Computed values

[HSE06] N DB with three Ga back bonds near the Si3N4/Al0.25Ga0.75N interfaces on the polar faces, 0.9 Å into the Al0.25Ga0.75N from interface 2, the N face, (000-1), of Al0.25Ga0.75N against Si3N4, total charge 0, reaction: N-H + H′2 → N-H′ + HH′ (remark: one path at one site in one model; an end point may not be fully relaxed; more than one step, with one saddle converged; not checked against measurements): transition-state energy ETS referenced to the isolated neutral passivated dangling bond and H2(g) = 1.72 eV
[HISS] an N dangling bond (backed by two Si) near the interface of Si4O5N2 on Si(001), 4.6 Å into the amorphous Si4O5N2 from interface 2, total charge 0, reaction: N-H + H′2 → N-H′ + HH′ (remark: one path at one site in one model; not checked against measurements): transition-state energy ETS referenced to the isolated neutral passivated dangling bond and H2(g) = 3.48 eV, final-state energy relative to the isolated neutral passivated site and gas-phase H2 = 0.10 eV
[r2SCAN+rVV10] •N=Si2 center near the Si3N4 interface with polar GaN surfaces, 2.7 Å into the amorphous Si3N4 from interface 1, the Ga face, (0001), of GaN against Si3N4, total charge 0, reaction: N-H + H′2 → N-H′ + HH′ (remark: one path at one site in one model; the bonds that change differ from those named; more than one step, with one saddle converged; not checked against measurements): transition-state energy ETS referenced to the isolated neutral passivated dangling bond and H2(g) = 1.99 eV
[HSE06] SiO2 layer on Si(001) (model no. 2), Si dangling bond (backed by three Si, a centre of the Pb family) near the interface, 1.2 Å into the Si from interface 2, total charge 0, reaction: Si-H + H′2 → Si-H′ + HH′ (remark: one path at one site in one model; this method missed its lab check): transition-state energy ETS referenced to the isolated neutral passivated dangling bond and H2(g) = 2.88 eV, final-state energy relative to the isolated neutral passivated site and gas-phase H2 = 0.36 eV
[HSE06] threefold-coordinated Ge atom bonded to two Ge and one O, close to the GeO2/Ge(001) interface, 0.9 Å into the Ge from interface 1, total charge 0, reaction: Ge-H + H′2 → Ge-H′ + HH′ (remark: one path at one site in one model; an end point may not be fully relaxed; more than one step, with one saddle converged; not checked against measurements): transition-state energy ETS referenced to the isolated neutral passivated dangling bond and H2(g) = 2.99 eV
[HISS] N DB with three Ga back bonds near the SiO2/GaN interfaces on the polar faces, 1.0 Å into the GaN from interface 2, the N face, (000-1), of GaN against SiO2, total charge 0, reaction: among the atoms of N-H + H′2, a step that breaks H-H and forms N-H and Si-H (remark: one path at one site in one model; a more direct path may be much lower; not checked against measurements): transition-state energy ETS referenced to the isolated neutral passivated dangling bond and H2(g) = 2.36 eV
[HISS] a Si dangling bond (backed by two Ge and one Si) near the interface of HfO2/SiO2 on Si0.75Ge0.25(001) strained to Si, 0.6 Å into the Si0.75Ge0.25 from interface 4, the lower (001) face of Si0.75Ge0.25 against SiO2, total charge 0, reaction: Si-H + H′2 → Si-H′ + HH′ (remark: one path at one site in one model; more than one step, with one saddle converged; the same calculation in HSE06 missed its lab check): transition-state energy ETS referenced to the isolated neutral passivated dangling bond and H2(g) = 3.49 eV
[r2SCAN+rVV10] an O dangling bond (backed by three Hf) near the interface of amorphous HfO2 on monolayer WS2, 1.4 Å into the amorphous HfO2 from interface 2, total charge 0, reaction: O-H + H′2 → O-H′ + HH′ (remark: one path at one site in one model; more than one step, with one saddle converged; not checked against measurements): transition-state energy ETS referenced to the isolated neutral passivated dangling bond and H2(g) = 1.33 eV
[HISS] near-interface Si dangling bond with two C and one N back-bonds at nitrided SiO2 on 4H-SiC(11-20), 0.6 Å into the 4H-SiC from interface 1, total charge 0, reaction: Si-H + H′2 → Si-H′ + HH′ (remark: one path at one site in one model; an end point may not be fully relaxed; the same calculation in HSE06 missed its lab check): transition-state energy ETS referenced to the isolated neutral passivated dangling bond and H2(g) = 2.78 eV, final-state energy relative to the isolated neutral passivated site and gas-phase H2 = 0.78 eV
[HSE06] N dangling bond (backed by two Si) near the interface of Si3N4 on Si(001), 1.6 Å into the amorphous Si3N4 from interface 1, total charge 0, reaction: N-H + H′2 → N-H′ + HH′ (remark: one path at one site in one model; an end point may not be fully relaxed; more than one step, with one saddle converged; not checked against measurements): transition-state energy ETS referenced to the isolated neutral passivated dangling bond and H2(g) = 2.90 eV
[r2SCAN+rVV10] dangling O bond (O bonded to only one Hf) near the amorphous HfO2/single-layer WSe2 interface, 1.2 Å into the amorphous HfO2 from interface 1, total charge 0, reaction: O-H + H′2 → O-H′ + HH′ (remark: one path at one site in one model; more than one step, with one saddle converged; not checked against measurements): transition-state energy ETS referenced to the isolated neutral passivated dangling bond and H2(g) = 0.61 eV